First-principles data

r2SCAN gives a sheet of WSSe (remark: doubtful) an electron affinity of 3.28 eV. LDA gives a free-standing 2D crystal of W2MoS4Se2 (Cm, #8) (2 ML) (remark: doubtful) an electron affinity of 4.23 eV. AM05 predicts that the (10-11) surface of SnGe2 (P-3m1, #164) (slab thickness 3.5 Å, H-passivated) has an electron affinity of 4.33 eV. PBE predicts that a film with its surfaces parallel to the (110) planes of MgZnO2 (approximately 8 Å thick, {100} in cubic notation, with tin replacing the outermost zinc) has an electron affinity of 2.57 eV.